First-principles data

Calculations on N on Se's site in MgInAl2AsSe4 [P1] with the study of a defect (r²SCAN+rVV10, against HSE06's band edges, with one trapped carrier's self-interaction removed) yield a defect's formation energy in mid-gap, under the growth that favours it of 2.25 eV.
With r2SCAN, we obtain for monoclinic lead sesquioxide [P2/m, no. 10] a magnetic moment of 0.00 μB per atom.
With r²SCAN+rVV10, we obtain for the neutral cadmium vacancy in orthorhombic CsCdAl2As3 [Ama2, no. 40] (Cd-rich limit) a formation energy of 1.42 eV.
Calculations on BeAlSiAs3 [C2] with r2SCAN yield a bulk modulus of 80 GPa.
Calculations on rhombohedral NdSc7Hf8N16 [R-3m, no. 166] with r2SCAN yield a formation energy of -2.04 eV per atom.
With r2SCAN, we obtain for monoclinic strontium iron tungstate(101) [P21/c, no. 14] (remark: perhaps lowered by a distortion) a surface energy of 1.05 J/m².
Calculations on trigonal Ni4O7 [P3m1, no. 156] with r2SCAN yield a largest atomic moment of 0.54 μB, a magnetisation of 0.00 T and a lead of parallel spins over the best other order of -300 meV per magnetic atom.
With r²SCAN+rVV10, we obtain for the (001) surface of ZnAl2Te2Se2 [C2] an ionization energy of 5.70 eV.
Calculations on monoclinic Rb3Ac2AuS4 [P21/m, no. 11] with r2SCAN yield a density of 4.96 g/cm³, an energy above competing phases of 20 meV/atom and a cohesive energy of 4.23 eV/atom.
Calculations on trigonal PtGe2Te2I2Cl2(0001) [P-3m1, no. 164] with r²SCAN+D4 yield a surface energy of 0.09 J/m².
With r²SCAN+U, we obtain for a (211)-oriented surface of hashemite (barium chromate) (nonmagnetic calculation) a surface energy of 0.43 J/m².
With r2SCAN, we obtain for tetragonal Ir3AsP [I4/mmm, no. 139] a density of 13.18 g/cm³, an energy above competing phases of 153 meV/atom, a cohesive energy of 5.82 eV/atom and a states at Fermi level of 0.34 per eV per atom.
Calculations on monoclinic Mg3SiO [C2/c, no. 15] with r²SCAN+rVV10 yield a magnetic moment of 0.00 μB per atom.
With r2SCAN, we obtain for Bi8Al2CrSi9O36 [Pm] a bulk modulus of 55 GPa.
With r2SCAN, we obtain for orthorhombic Rb3NbO4 [Pnma, no. 62] a calculated band gap of 4.40 eV.
With r2SCAN, we obtain for trigonal Mg3Ga2Te4O18(10-11) [P321, no. 150] (remark: may be polar) a surface energy of 1.29 J/m².
With r²SCAN+rVV10, we obtain for monoclinic Ag3SbTe4(42-1) [C2/m, no. 12] a work function of 4.92 eV.
With r²SCAN+rVV10, we obtain for RbNaSr2Ir6Si6 [P4mm] a bulk modulus of 61 GPa.
Calculations on monoclinic Tl3InTiGeO10 [P21/m, no. 11] with HSEsol yield a calculated least direct gap of 2.06 eV, a calculated band gap with spin-orbit coupling of 2.01 eV, a density of 8.78 g/cm³ and an energy above competing phases of 15 meV/atom.
Calculations on tetragonal RbK2Ta(O2)4 [I-42m, no. 121] with r²SCAN+rVV10 yield a shear modulus of 20 GPa and a Young's modulus of 52 GPa.
With r²SCAN+rVV10, we obtain for trigonal Sr9C28O6 [P-3, no. 147] a formation energy of -0.83 eV per atom.
With r²SCAN+rVV10, we obtain for hexagonal AcGa2(10-11) [P6/mmm, no. 191] a surface energy of 1.08 J/m².
With r2SCAN, we obtain for trigonal Mg9W12(OH)2S24Br16(0001) [P3, no. 143] a surface energy of 0.04 J/m².
In experiments on Mg2SnS4 (orthorhombic, Pnma), the band gap is 2.05 eV (approximate). With HSE06, we obtain for cubic Mg2SnS4 [Fd-3m, no. 227] a calculated band gap of 1.52 eV.